Simulation summary

## C20H24CdCl2N4O10 in P-1, No. 2
r2SCAN+rVV10 results
nitrogen 2p occupation number per atom: 3.2
band center ε_2p − E_VBM of occupied N states: -5.12 eV
hydrogen 1s occupation number per atom: 0.7
band center ε_1s − E_VBM of occupied H states: -5.99 eV
cadmium 4d occupation number per atom: 10
band center ε_4d − E_VBM of occupied Cd states: -6.89 eV